Simulation summary

HSE06 predicts that Mg2HfZrRh2Ga2 (space group P-4m2, tetragonal) (P-4m2 ordering, 67% unlike pairs) (remark: doubtful: it includes the strain energy of another functional's geometry) has a total energy with respect to the P-4m2 configuration with 100% unlike-atom pairs of 55.39 meV atom⁻¹.

PET-OMat-S (machine-learned potential) gives ZrTiFe2Ir2Ga2 (space group P-4m2, tetragonal) (P-4m2 ordering, 67% unlike pairs) a total energy with respect to the P-4m2 configuration with 100% unlike-atom pairs of 43.08 meV atom⁻¹.